Calculated properties

Ca₂ZnBi₂ [#72]; HSE; calculated band gap 0.0 eV